Simulation summary

According to r2SCAN, La substituting for Hf at the (-111) twin boundary in monoclinic HfO2 (substituting on the most compressed Hf site, charge -1, one solute atom per 1.32 nm²) (remark: not checked against measurements; no finite-size charge correction; the two grains differ in potential) has a segregation energy E_seg (zero: solute substituting in bulk HfO2, negative: bound) of 0.16 eV.
According to rev-vdW-DF2, Ta(CH3)3Cl2* dissociation into Ta(CH3)3Cl* and Cl* on Si-terminated TaSi2(10-12) with 17.7 preadsorbed Ta atoms per nm² (1.53 nm² cell) (remark: the layer has a lower arrangement that the search missed; the barrier may be far too high, as the path may not begin at the reactant's lowest pose; the surface itself rearranges) has a Ta-Cl bond length in the transition state (breaking bond) of 2.87 Å, a ν‡ (magnitude of the imaginary frequency, fixed slab) of 65 cm-1, a net Bader charge on the adsorbate in the activated complex of -2.12 e and a ZPVE correction to the forward barrier height of -0.09 eV.
At the PBEsol level, silver in an interstitial position in sinoite (disilicon dinitride oxide) (in the lowest form on its migration path) (remark: not checked against measurements) shows a P_min (q = +1, EF at VBM), lowest principal value of the elastic dipole tensor Pij (P > 0 for expansion) of -1.9 eV, an intermediate principal component of the defect elastic dipole in charge state +1, Fermi energy at the valence-band maximum, positive for a defect that expands the host of -0.6 eV and a most positive principal value of the elastic dipole tensor for charge state +1, Fermi level pinned at the VBM (positive for an expansive defect) of 0.1 eV.
At the PBEsol ΔSCF on r2SCAN+rVV10 geometries level, a surface Zn atom (bonded to 3 F and O, and to Cl of the adsorbate; 1.3 Å below the adsorbate-free surface's top heavy atom) beside reacted TaCl5 (split into Cl4Ta (on F, O and Zn) and Cl (on Zn)) on fluorinated w-ZnO(10-10), 11.9 F nm⁻² (coverage 0.75 per nm²) (remark: its lab check passed, but had no case like this; the surface is metastable, as it has a lower form; other products may be lower) shows a Zn 2p3/2 binding energy shift relative to the substrate peak of 0.54 eV.
According to ωB97M-V with measured sublimation enthalpies, the reaction Cu(hfac)2(g) + 5 H2(g) + 8 O2(g) → Cu(s) + 10 CO2(g) + 12 HF(g) (hfac: hexafluoroacetylacetonate) (remark: this method missed its lab check) has a 298 K reaction enthalpy of -40.55 eV.
At the PBEsol (partly with r2SCAN force constants) + T-matrix and Boltzmann transport level, copper in an interstitial position in magnesium monoxide (charge +2, 1 unpaired electron, no free-carrier scattering) (remark: the same calculation in r2SCAN missed its lab check on dopants that give free carriers; the defect's scattering is probably a little low; leaves out scattering by the defect's spin or reorientation; may not be converged in the phonon mesh; rough, as an atom is too loosely held to be harmonic; sensitive to a small gap between the defect's levels) shows a phonon thermal conductivity at 300 K and a defect density of 1 × 10¹⁷ cm⁻³ of 54.1 W/m·K, a κ_lat(300 K) at a defect concentration of 1×10¹⁸ cm⁻³ of 53.5 W/m·K, a lattice thermal conductivity at 300 K for a defect concentration of 1 × 10¹⁹ cm⁻³ of 48.7 W/m·K, a κL at 300 K with 1 × 10²⁰ defects/cm³ of 29.9 W/m·K and a phonon heat conductivity for 1 × 10²¹ defects per cubic centimeter at 300 K of 9.14 W/m·K.
At the harmonic transition-state theory on optB88-vdW//rev-vdW-DF2 level, NH3(ads) → NH2(ads) + H(ads) on acetylacetonate-covered Mo(321) (1.8 ligands/nm²) (1.67 nm² cell, acac: acetylacetonate) (remark: the same calculation in rev-vdW-DF2 missed its lab check on clean surfaces' barriers; the layer has a lower arrangement that the search missed) shows a log10 of the forward rate constant in s⁻¹ at 200 °C of 6.2, a log10 of the forward rate constant in s⁻¹ at 300 °C of 7.2, a log10 of the forward rate constant in s⁻¹ at 400 °C of 7.9 and a log10 of the reverse reaction rate per site in s⁻¹ at unit coverages and 300 °C of -3.9.
At the r2SCAN+rVV10 with HSE06 band edges level, a tungsten dopant on a cadmium site in Mg3CdTe4 (P-43m) (an ordered alloy) shows a zero-phonon line for electron capture in charge state +2 of 1.76 eV, a Franck-Condon shift dFC for capture of an electron by a center of charge +2 of 0.35 eV, an average phonon energy ⟨ħω⟩ for electron trapping at a defect of charge +2 of 22 meV, a lower-bound Huang-Rhys factor for capture of an electron by the defect with charge +2 of 15.7, a classical energy barrier to non-radiative electron capture by the defect in charge state +2 of 1.43 eV and an emission bandwidth at 300 K for electron capture by a center of charge +2 of 0.33 eV.
At the optB88-vdW//rev-vdW-DF2 level, CH3CHI adsorbed on Ru(0001) precovered with 1.3 hfac per nm² (1.59 nm² cell, hfac: hexafluoroacetylacetonate) (remark: the same calculation in rev-vdW-DF2 missed its lab check on clean surfaces; the clean surface's cell may differ in width) shows an adsorption energy penalty vs. the clean surface (positive = weaker binding) of -2.11 eV.
According to HISS, a fluorine dopant on an oxygen site complexed with a missing gallium atom in β-gallia (on the Ga site with 4 O neighbours at a mean 1.84 Å and the O site with 3 Ga neighbours at a mean 1.91 Å, net spin 3 μB at charge +1 and 2 μB at charge 0, in a metastable form at charge 0) (remark: the spin is unsure) has a ΔQ (+1/0) of 2.57 amu^½ Å and a largest single-atom relaxation between charge states +1 and 0 of 0.15 Å.
At the r2SCAN with a full core hole level, an O atom (neighbours Zn at 2.07 Å (which has 4 O), In at 2.20 Å (5 O), In at 2.21 Å (6 O), In at 2.27 Å (5 O)) in amorphous InZnO_x (In/Zn = 5/1) (defect-free, quenched sample 3, 1 eV broadening, energy scale calibrated to ZnO's measured peak) (remark: not checked against measurements; a learned potential made the glass) shows an O K-edge absorption cross section at the 1st of 3 peaks of 1.19 Mb, an O K-edge XANES peak height (absolute cross section, 2nd of 3 peaks) of 0.85 Mb and an O K-edge absorption cross section at the 3rd of 3 peaks of 0.71 Mb.
According to RPBE-D3//r2SCAN+rVV10, SiMe4 adsorbed on chlorinated rutile TiO2(110), with 2.6 terminal Cl and 2.6 bridging Cl per nm² (coverage 0.87 per nm², reacted: split into SiC2H6 (on Cl and O) and C2H6 (unbound), 2 Si-C bonds opened and 1 C-C bond formed) (remark: not checked against measurements; depends on the slab's thickness; other products may be lower) has a ΔE_ads, reactive, from the gas phase (exothermic < 0) of -1.42 eV.